formula	space group	case	functional	average nearest-neighbor distance [Å]	slab thickness d between the centres of the outermost atoms [Å]	minimum distance between any two atoms [Å]
(0 1 0) orthorhombic In3Ga2P3As2 surface	Imm2, no. 44	6.1 Å slab	DFT (LDA)	2.449	4.660	2.340